DFT results

At the DFT (r2SCAN) level, a neutral Si vacancy (8-fold site) in ZrPtSi2 [P21/m] (32-atom cell) shows a mean outward shift of the defect site's first shell of neighbours of -0.043 Å and a largest shift of a host atom of 0.120 Å. At the DFT (r2SCAN) level, the neutral Th vacancy (6-fold site) in Th3N4 (trithorium tetranitride) [R-3m] (periodic cell with 28 atoms) shows a mean outward shift of the defect site's first shell of neighbours of 0.402 Å and a largest shift of a host atom of 0.403 Å. At the DFT (r2SCAN) level, the neutral B vacancy in Cr2CoB2 [P4/mbm] (periodic cell with 40 atoms) shows a mean outward shift of the defect site's first shell of neighbours of -0.001 Å and a largest shift of a host atom of 0.047 Å. At the DFT (r2SCAN) level, the neutral N vacancy (next to 6 W) in NbW4CrN6 [P-6m2] (periodic cell with 48 atoms) (remark: not the ground state) shows a mean outward shift of the defect site's first shell of neighbours of -0.036 Å.